LDA run on WSe₃ (Pm3̄m) finished: DOS within ~0.2 eV of E_F = 0.684 states/eV per atom, avg. Fermi velocity v_F = 6.201 10⁵ m/s
LDA run on Ni₃S₂ (R32) finished: DOS within ~0.2 eV of E_F = 0.363 states/eV per atom
SCAN run on TaCu (P6̄m2) finished: DOS within ~0.2 eV of E_F = 0.594 states/eV per atom, avg. Fermi velocity v_F = 5.239 10⁵ m/s
rev-vdW-DF2 run on WCrP₂Cl₂ (P6̄m2), at 1.5 GPa finished: DOS within ~0.2 eV of E_F = 0.821 states/eV per atom
r²SCAN run on Au₃Cu (Pm3̄m) (remark: doubtful) finished: DOS within ~0.2 eV of E_F = 0.244 states/eV per atom
PBEsol run on Si₄GeSn₃ (R3m) finished: DOS within ~0.2 eV of E_F = 0.181 states/eV per atom
PBE run on IrRh₂ (P3̄m1), -2.4% biaxial strain in the (0001) plane, other dimensions held finished: DOS within ~0.2 eV of E_F = 1.133 states/eV per atom, E_strained − E_unstrained = 39.97 meV/atom, mean in-plane stress σ_∥ (positive = tensile) = -20.08 GPa
PBEsol run on Ca₂Ge (P6₃/mmc) finished: DOS within ~0.2 eV of E_F = 0.089 states/eV per atom
PBEsol run on Ba2TaIrO6 (P4/mmm) finished: DOS within ~0.2 eV of E_F = 0.270 states/eV per atom
revPBE run on FeCoB₂ (I4̄m2) finished: DOS within ~0.2 eV of E_F = 0.529 states/eV per atom, spin polarisation of the electronic states near the Fermi level = -44.31 %, maximum local spin moment = 1.523 μB
PBE run on GaSb (R-3m) (remark: doubtful) finished: DOS within ~0.2 eV of E_F = 0.032 states/eV per atom
LDA+U run on CdIn₂SnO₆ (P6̄m2) finished: DOS within ~0.2 eV of E_F = 0.096 states/eV per atom
PBE run on NbWMo₂ (Fm3̄m) finished: DOS within ~0.2 eV of E_F = 0.480 states/eV per atom, avg. Fermi velocity v_F = 7.279 10⁵ m/s
r²SCAN run on In₄NAs₃ (Pmm2) finished: DOS within ~0.2 eV of E_F = 0.029 states/eV per atom
MS2 run on β-SrSi₂, -2.4% uniaxial strain along [001] finished: DOS within ~0.2 eV of E_F = 0.284 states/eV per atom
LDA run on TlCuTiN₂ (P4̄m2) finished: DOS within ~0.2 eV of E_F = 0.209 states/eV per atom
PBE run on FePt (R-3m) finished: DOS within ~0.2 eV of E_F = 0.757 states/eV per atom, avg. Fermi velocity v_F = 4.472 10⁵ m/s, spin polarisation of the electronic states near the Fermi level = -50.53 %, maximum local spin moment = 2.914 μB [experiment: FePt (CuAuI type, P4/mmm): ordered moment 2.8 μB (for Fe, 300 K, atomically ordered)]
optB88-vdW run on TiVGe₂Si₂ (C2) finished: DOS within ~0.2 eV of E_F = 0.434 states/eV per atom
PBE run on Cd₃PAs (P6̄m2) finished: DOS within ~0.2 eV of E_F = 0.082 states/eV per atom
WC run on Hf2ZrCN (R3m) finished: DOS within ~0.2 eV of E_F = 0.739 states/eV per atom
PBEsol run on Mo finished: DOS within ~0.2 eV of E_F = 0.620 states/eV per atom, avg. Fermi velocity v_F = 7.967 10⁵ m/s, polycrystalline shear modulus in the Voigt-Reuss-Hill approximation = 127.7 GPa, Hill Young's modulus E_H = 332.9 GPa, C11 = 499.5 GPa, C12 = 172.8 GPa [experiment: shear modulus 116 GPa (bcc), Young's modulus 343 GPa (bcc), C11 450 GPa (bcc), C12 172 GPa (cubic, single crystal, 298 K, adiabatic)]
LDA run on CoNi₂Si₆ (Immm), -1% biaxial strain in the (001) plane finished: DOS within ~0.2 eV of E_F = 0.138 states/eV per atom, E_strained − E_unstrained = 2.852 meV/atom, mean in-plane stress σ_∥ (positive = tensile) = -3.565 GPa
PBE run on Cu₂NiSn (Amm2), -1% biaxial strain in the (001) plane finished: DOS within ~0.2 eV of E_F = 0.436 states/eV per atom
LDA run on diamond-cubic Ge (Fd-3m) (remark: doubtful) finished: DOS within ~0.2 eV of E_F = 0.018 states/eV per atom